Computed values

SiMe3Cl adsorbed on α-cristobalite SiO2(101) with 4.9 F per nm², coverage 0.61 per nm², intact by r2SCAN+rVV10 => shortest nonbonded distance from Cl of the adsorbed species to Si of the substrate surface 3.59 angstrom, maximum adsorption-induced Si–Cl bond length change 0.015 angstrom